Computed values

| Crystal | Symmetry | Functional | Electronic permittivity behind the polarons |
|---|---|---|---|
| LiSrAgTe2 | P3m1 | perturbation theory for the dielectric response (r2SCAN) | 6.40 |
| NbBr₂Cl₂ | Cm | perturbation theory for the dielectric response (r2SCAN) | 4.49 |